First-principles data

F-terminated m-HfO₂(1̄11) (18.3 F nm⁻²), etch step *HfF4 + *O + HF(g) + HF(g) → *HfF4-F + *O-H + HF(g) (HF splitting its H-F bond over HfF4 and O, with a second HF as the proton's relay), initial bond lengths at one Hf site: Hf–O 1.96, 1.98, 2.22 Å, Hf–F 2.01, 2.05, 2.14, 2.34 Å, cell area 1.31 nm² by r2SCAN+rVV10 (remark: the surface is metastable, as it has a lower form) => equilibrium length of the newly formed Hf-F bond in the optimized product structure 1.96 Å, equilibrium length of the newly formed O-H bond in the optimized product structure 1.00 Å